Computed values

At the r2SCAN meta-GGA level, NiRh₁₄ (space group P4₂/mnm, tetragonal) shows a largest atomic moment of 1.14 μB, a magnetisation of 0.75 T, a size of the spin polarisation at Fermi level of 1 % and a lead of parallel spins over the best other order of 11 meV per magnetic atom.

According to r2SCAN meta-GGA, Ca₆Zn₂O (space group P2₁/c, monoclinic) (remark: the magnetic order is undecided) has a largest atomic moment of 0.07 μB, a magnetisation of 0.00 T and a size of the spin polarisation at Fermi level of 6 %.

At the DFT (PBEsol) level, Cr₃GeN (space group P4̄2₁m, tetragonal) (remark: the magnetic order is undecided) shows a largest atomic moment of 0.40 μB, a magnetisation of 0.10 T and a size of the spin polarisation at Fermi level of 15 %.

At the r²SCANh level, Cu6GaO8 (space group Fm-3m) (remark: the magnetic order is undecided) shows a largest atomic moment of 0.66 μB and a magnetisation of 0.06 T.